A Hf atom (bonded to 6 O at 1.97 to 2.19 Å; 2.7 Å from the defect's centre; 1.7 Å into the monoclinic HfO2 from the interface) at interstitial H (charge +1; 0.2 Å into the monoclinic HfO2 from the interface) in a stack of monoclinic HfO2(001) on amorphous SiO2 was studied in r²SCAN ΔSCF on HSE06 geometries (remark: atoms' shifts narrowly missed their lab check; one small model of the interface; the frozen core made Hf's shifts 21% too large in test molecules), where its Hf 4f CLS vs. the same atom with the defect absent equals 0.77 eV.